Computed values

Q: What does HISS+SOC give for LaAu2Si2 [I4/mmm]?
A: The theoretical bandgap energy is 0.00 eV.

Task: estimate the B3PW91 result for NaLiCa2AsP [#6] (2 + 2 superlattice).
Answer: theoretical bandgap energy 2.85 eV

Q: What does HSE give for quaternary Heusler MnCoNiSn [#216] (+1% biaxial strain in the (001) plane)?
A: The theoretical bandgap energy is 0.00 eV.

Task: estimate the optB88-vdW result for Ti3C [R-3c].
Answer: theoretical bandgap energy 0.00 eV

Q: What does DFT-LDA give for SnMn2S6 [#164] (on the lattice of TiMn2S6)?
A: The theoretical bandgap energy is 0.00 eV.

Task: estimate the DFT-LDA result for L10 MnRh.
Answer: theoretical bandgap energy 0.00 eV

Task: estimate the HSE result for Li2ZnPbO4 [#121].
Answer: theoretical bandgap energy 2.39 eV

Task: estimate the HSE result for Sr2RuGa [#160] (+0.75% biaxial strain in the (0001) plane).
Answer: theoretical bandgap energy 0.00 eV

Q: What does DFT-LDA give for Sc2GeO [P63/mmc]?
A: The theoretical bandgap energy is 0.00 eV.

Q: What does HSE give for Zr2TiIr2In3 [#38]?
A: The theoretical bandgap energy is 0.00 eV.

Q: What does r²SCAN give for Mg5Zn2O7 [#139] (at 5 GPa)?
A: The theoretical bandgap energy is 3.40 eV.

Task: estimate the GGA-PBEsol result for Mn3Co4Si [#139].
Answer: theoretical bandgap energy 0.00 eV

Task: estimate the HSE result for ZnAlSbTe [#160] (+1% uniaxial strain along [1-100]).
Answer: theoretical bandgap energy 1.97 eV

Task: estimate the vdW-DF3-opt2 result for ordered GaP0.8Sb0.2 [#119] (on the lattice of In5P4Sb).
Answer: theoretical bandgap energy 0.00 eV

Task: estimate the CAM-B3LYP result for AuPS2 [#8].
Answer: theoretical bandgap energy 3.42 eV

Task: estimate the HSE result for SnPt2SSe5 [#156].
Answer: theoretical bandgap energy 0.60 eV